Simulation summary

| Formula | Symmetry | Theory | Result |
|---|---|---|---|
| rhombohedral SrBi2Po4 | R-3m | r²SCAN | density 8.18 g/cm³; energy above competing phases 46 meV/atom; cohesive energy 2.73 eV/atom |
| KLuZrSe4 | P2/m | HSE | theoretical band gap 1.72 eV |